First-principles data

Meep, on r2SCAN predicts that Ho4SeS2 (space group No. 166) has a wire-grid polarizer extinction ratio at 365 nm of 8.5 dB and a wire grid polarizer transmission (365 nm) of 64 %.
Meep, on r2SCAN predicts that Nb2FeB2 (space group P4/mbm) has a wire-grid polarizer extinction ratio at 365 nm of 35.1 dB and a wire grid polarizer transmission (365 nm) of 64 %.
Meep, on r2SCAN gives Sr7Na (space group No. 225) a wire-grid polarizer extinction ratio at 365 nm of 4.8 dB and a wire grid polarizer transmission (365 nm) of 44 %.
Meep, on r2SCAN+rVV10 predicts that InNbS2 (space group P-6m2) has a wire-grid polarizer extinction ratio at 365 nm of 24.2 dB and a wire grid polarizer transmission (365 nm) of 65 %.
Meep, on r2SCAN predicts that Ca2Pd4In3 (space group Cmce) has a wire-grid polarizer extinction ratio at 365 nm of 17.3 dB and a wire grid polarizer transmission (365 nm) of 61 %.
Meep, on r2SCAN+U with the gap of HSE06 predicts that Sr2CuTeO6 (space group I4/m) has a wire-grid polarizer extinction ratio at 365 nm of 0.0 dB and a wire grid polarizer transmission (365 nm) of 96 %.
Meep, on r2SCAN predicts that Pd4LaSb2 (space group No. 136) has a wire-grid polarizer extinction ratio at 365 nm of 21.5 dB and a wire grid polarizer transmission (365 nm) of 65 %.
Meep, on r2SCAN gives CuAlOSe (space group P4/nmm) a wire-grid polarizer extinction ratio at 365 nm of 13.5 dB and a wire grid polarizer transmission (365 nm) of 64 %.
Meep, on r2SCAN gives Hf5Sc3N8 (space group No. 166) a wire-grid polarizer extinction ratio at 365 nm of 4.4 dB and a wire grid polarizer transmission (365 nm) of 75 %.
Meep, on r2SCAN predicts that Mn2Co3Si (space group Cmmm) has a wire-grid polarizer extinction ratio at 365 nm of 38.4 dB and a wire grid polarizer transmission (365 nm) of 65 %.
Meep, on r2SCAN with the gap of HSE06 predicts that Pd2Se3 (space group No. 59) has a wire-grid polarizer extinction ratio at 365 nm of 29.5 dB and a wire grid polarizer transmission (365 nm) of 65 %.
Meep, on r2SCAN predicts that Ti3Ge (space group No. 82) has a wire-grid polarizer extinction ratio at 365 nm of 30.5 dB and a wire grid polarizer transmission (365 nm) of 65 %.